[DFT-r2SCAN] B2 ScIr, (111) facet: specific surface energy = 2.32 J/m^2